PtAgCu4 (Cm) | PET-OMat-S (machine-learned potential) | formation energy: -0.02 eV/atom
O2Ti (P4_2/nmc, no. 137) | optB88-vdW | formation energy: -3.34 eV/atom; vs experiment: O2Ti (O2Ti type): formation enthalpy = -945 kJ/mol, or -3.26 eV/atom
CNTaW (Pmm2, no. 25) | GGA-PBEsol | formation energy: -0.76 eV/atom
Eu2Fe6Sn5Tm (Immm, no. 71) | PBE+U | formation energy: -0.16 eV/atom
Cl3Li2 (R-3c, no. 167) | PBE+D3(BJ) (remark: doubtful: it includes the strain energy of another functional's geometry) | formation energy: -1.42 eV/atom
BN2Sc (Amm2, no. 38) | rev-vdW-DF2 | formation energy: -0.98 eV/atom
MoTe8Ti2W (P-6m2, no. 187) | rev-vdW-DF2 | formation energy: -0.35 eV/atom
TiSiO4 (Cmmm) | GGA-PBEsol | formation energy: -2.93 eV/atom
Li3Ni2O6Sb (C2/m, no. 12) | AM05 | formation energy: -1.42 eV/atom
MgO4Sn3 (P4mm, no. 99) | DFT-LDA | formation energy: -1.75 eV/atom
B6C6LaLu (R3m, no. 160) | PW91 (remark: doubtful: it includes the strain energy of another functional's geometry) | formation energy: -0.09 eV/atom
C6PbSi5 (P31m, no. 157) | GGA-PBE | formation energy: 0.07 eV/atom
MoS2Se2W (P-6m2, no. 187) | r2SCAN meta-GGA (remark: doubtful: it includes the strain energy of another functional's geometry) | formation energy: -0.81 eV/atom
CaS3 (Pmm2) | PET-OMat-S (machine-learned potential) | formation energy: -0.81 eV/atom
AsOTa (P2_1/c, no. 14) | AM05 | formation energy: -1.25 eV/atom
wurtzite OZn | SevenNet-l3i5+D3(BJ) (machine-learned potential) | formation energy: -1.45 eV/atom; vs experiment: formation enthalpy = -350.5 kJ/mol (hexagonal, 298 K)
BaCaH4 (Pmn2_1, no. 31) | GGA-PBE | formation energy: -0.47 eV/atom
B2GaInN4 (P3m1, no. 156) | GGA-PBEsol | formation energy: -0.25 eV/atom
WMo3Se2Te6 (Cm) | rev-vdW-DF2 | formation energy: -0.30 eV/atom
Li2Gd2FeGa8 (I4/mmm) | PBE+U | formation energy: -0.32 eV/atom
GaTh (Pnma, no. 62) | rVV10+SOC | formation energy: -0.52 eV/atom
MgCoF4 (Cmmm) | GGA-PBE (remark: doubtful: it includes the strain energy of another functional's geometry) | formation energy: -2.59 eV/atom
Ba3Ge5MnO14 (P321, no. 150) | PBE+U | formation energy: -2.52 eV/atom
CHfMoN (P4/mmm, no. 123) | revPBE (remark: doubtful: it includes the strain energy of another functional's geometry) | formation energy: -0.51 eV/atom
Sc2InAl3Mg3O12 (Cm) | r2SCAN meta-GGA | formation energy: -3.18 eV/atom
AgIn (Pm-3m, no. 221) | GGA-PBEsol (remark: doubtful: it includes the strain energy of another functional's geometry) | formation energy: 0.06 eV/atom
AlMg2O6Ta (P4/mmm, no. 123) | GGA-PBE | formation energy: -2.50 eV/atom
Ga2AlSb3 (Cm) | GGA-PBE | formation energy: -0.17 eV/atom
stannite-type CuInS4Zn2 | PET-MAD-S 1.6 (machine-learned potential) | formation energy: -0.84 eV/atom
In4SSe2Te (P3m1, no. 156) | SevenNet-l3i5+D3(BJ) (machine-learned potential) | formation energy: -0.45 eV/atom
Cs2AuAsI6 (P4/mmm) | GGA-PBEsol | formation energy: -0.88 eV/atom
AuIn2NiPd2 (P3m1, no. 156) | GGA-PBEsol | formation energy: -0.35 eV/atom